Q: What does RPBE//r²SCAN+rVV10 give for an inhibitor layer of HCOOH (bound by HCOOH → CHO2* + ½ H2) on bare Cu(111) (1.48 nm² cell) (remark: r2SCAN+rVV10 missed its lab check on layers' densities and losses)?
A: The reaction energy per added molecule from 0 to 0.7 per nm² is 0.13 eV, the reaction energy per added molecule from 0.7 to 1.3 per nm² is 0.18 eV, the reaction energy per added molecule from 1.3 to 2 per nm² is 0.22 eV, the reaction energy per added molecule from 2 to 2.7 per nm² is 0.23 eV, the reaction energy per added molecule from 2.7 to 4 per nm² is 0.27 eV and the reaction energy per added molecule from 4 to 4.7 per nm² is 0.07 eV.

Task: estimate the optB88-vdW//r²SCAN+rVV10 result for an inhibitor layer of benzotriazole (bound by benzotriazole → C6H5N3*) on pristine Mo(110) (1.54 nm² of surface per supercell) (remark: r2SCAN+rVV10 missed its lab check on layers' densities and losses; sensitive to the site).
Answer: reaction energy per added molecule from 0 to 0.7 per nm² -5.56 eV, reaction energy per added molecule from 0.7 to 1.3 per nm² -5.36 eV, reaction energy per added molecule from 1.3 to 2 per nm² -5.20 eV and reaction energy per added molecule from 2 to 2.6 per nm² -2.45 eV

Task: estimate the r²SCAN+rVV10 on rev-vdW-DF2 geometries result for an ordered monolayer of the phosphonic acid C6H7O3P (R-PO(OH)2 → RPO3H* + ½ H2, R = phenyl) on bare Ru(0001) (remark: not checked against measurements; a small difference, which magnifies errors).
Answer: ΔE per added molecule (3.17 → 3.97 molecules/nm², ΔE < 0 favorable) -3.4 eV and ΔE per added molecule (3.97 → 4.54 molecules/nm², ΔE < 0 favorable) -2.9 eV

Task: estimate the optB88-vdW//r²SCAN+rVV10 result for an inhibitor layer of pyridine (bound by pyridine → C5H4N* + ½ H2) on pristine W(110) (1.48 nm² of surface per supercell) (remark: r2SCAN+rVV10 missed its lab check on layers' densities and losses).
Answer: reaction energy per added molecule from 0 to 0.7 per nm² -2.05 eV, reaction energy per added molecule from 0.7 to 1.3 per nm² -2.00 eV, reaction energy per added molecule from 1.3 to 2 per nm² -1.96 eV, reaction energy per added molecule from 2 to 2.7 per nm² -1.90 eV, reaction energy per added molecule from 2.7 to 3.4 per nm² -1.34 eV and reaction energy per added molecule from 3.4 to 4 per nm² -1.10 eV

Q: What does optB88-vdW//r²SCAN+rVV10 give for an inhibitor layer of butanoic acid (bound by nPrCOOH + OH* → C4H7O2* + H2O) on amorphous HfO₂ surface with an OH density of 6.7 nm⁻² (1.19 nm² of surface per supercell) (remark: r2SCAN+rVV10 missed its lab check on layers' densities and losses; one patch of a glass that a learned potential made)?
A: The reaction energy per added molecule from 0 to 0.8 per nm² is -0.60 eV, the reaction energy per added molecule from 0.8 to 1.7 per nm² is -0.80 eV, the reaction energy per added molecule from 1.7 to 2.5 per nm² is -1.14 eV, the reaction energy per added molecule from 2.5 to 3.3 per nm² is -1.23 eV, the reaction energy per added molecule from 3.3 to 4.2 per nm² is -0.29 eV and the reaction energy per added molecule from 4.2 to 5 per nm² is -0.34 eV.

Task: estimate the optB88-vdW//r²SCAN+rVV10 result for an inhibitor layer of tris(dimethylamino)(methyl)silane (bound by SiMe(NMe2)3 + H* → SiC5H15N2* + C2H7N) on amorphous Al₂O₃ surface with an OH density of 7.2 nm⁻² (1.11 nm² of surface per supercell) (remark: r2SCAN+rVV10 missed its lab check on layers' densities and losses; one patch of a glass that a learned potential made; the full layer is bonded otherwise than a lone molecule; the slab has a lower form).
Answer: reaction energy per added molecule from 0.9 to 1.8 per nm² -1.53 eV and reaction energy per added molecule from 1.8 to 2.7 per nm² -0.38 eV

Task: estimate the r²SCAN+rVV10 on rev-vdW-DF2 geometries result for an ordered monolayer of the thiol C10H5F17S (R-SH → RS* + ½ H2, R = 1H,1H,2H,2H-perfluorodecyl) on clean TiN(100) surface (remark: not checked against measurements; a small difference, which magnifies errors).
Answer: ΔE per added molecule (2.80 → 3.20 molecules/nm², ΔE < 0 favorable) -2.6 eV and ΔE per added molecule (3.20 → 3.74 molecules/nm², ΔE < 0 favorable) -1.4 eV

Task: estimate the rev-vdW-DF2//r²SCAN+rVV10 result for an inhibitor layer of aniline (bound by aniline → C6H6N* + H*, opening a bond of the surface) on dried a-SiO₂ with strained, exposed Si sites and 1.4 free OH/nm² (1.45 nm² of surface per supercell) (remark: r2SCAN+rVV10 missed its lab check on layers' densities and losses; one patch of a glass that a learned potential made; sensitive to the site; the slab has a lower form).
Answer: reaction energy per added molecule from 0 to 0.7 per nm² -2.34 eV

Task: estimate the rev-vdW-DF2 result for an ordered monolayer of the carboxylic acid C9H18O2 (R-COOH → RCOO* + H*, R = octyl, H* on a surface anion) on bare monoclinic WO3(001) (remark: not checked against measurements; a small difference, which magnifies errors; at one density or more, protons moved, so the layer isn't quite the equation's product).
Answer: ΔE per added molecule (1.84 → 3.69 molecules/nm², ΔE < 0 favorable) -2.0 eV

Q: What does optB88-vdW on rev-vdW-DF2 geometries give for an ordered monolayer of the thiol C11H22S (R-SH → RS* + H*, R = undec-10-enyl, H* on a surface anion) on bare (101)-oriented anatase TiO₂ substrate (remark: not checked against measurements; a small difference, which magnifies errors; at one density or more, protons moved, so the layer isn't quite the equation's product)?
A: The ΔE per added molecule (2.58 → 3.45 molecules/nm², ΔE < 0 favorable) is -1.8 eV and the ΔE per added molecule (3.45 → 5.17 molecules/nm², ΔE < 0 favorable) is -1.9 eV.

Task: estimate the optB88-vdW//r²SCAN+rVV10 result for an inhibitor layer of butylphosphonic acid (bound by BuPO3H2 → PC4H10O3* + H*) on clean C54-TiSi₂(001) (1.57 nm² of surface per supercell) (remark: r2SCAN+rVV10 missed its lab check on layers' densities and losses; sensitive to the site; the slab has a lower form).
Answer: reaction energy per added molecule from 3.8 to 4.5 per nm² -1.34 eV

Task: estimate the HSE06-D3(BJ)//r²SCAN+rVV10 result for an inhibitor layer of iodoethane (bound by EtI + H* → C2H5* + HI) on amorphous Si3N4 with 4.3 NH2 and 4.3 NH per nm² (1.16 nm² cell) (remark: r2SCAN+rVV10 missed its lab check on layers' densities and losses; one patch of a glass that a learned potential made; the full layer is unfavourable at 200 °C and 100 Pa; the slab has a lower form; this layer may not form).
Answer: reaction energy per added molecule from 4.3 to 5.2 per nm² 0.43 eV and reaction energy per added molecule from 5.2 to 6 per nm² 0.74 eV

Q: What does rev-vdW-DF2 give for an ordered monolayer of C6H6O (R-OH → RO* + H*, R = phenyl, H* on a surface anion) on clean Cu₂O(111) surface (remark: not checked against measurements; a non-stoichiometric surface may be more stable; a small difference, which magnifies errors; at one density or more, not every molecule is bonded to the surface; at one density or more, protons moved, so the layer isn't quite the equation's product; at one density or more, includes a rearrangement of the surface)?
A: The ΔE per added molecule (3.23 → 4.84 molecules/nm², ΔE < 0 favorable) is -0.9 eV.